When Ca3CoIn3Sn2 (P-62m) is calculated with r2SCAN, the net spin moment is 0.00 μ_B/atom.